- gaseous NiI2, name: nickel diiodide: ωB97X-D3(BJ) r(Ni-I) (center to ligand) 2.377 Å, θ(I–Ni–I) 180 deg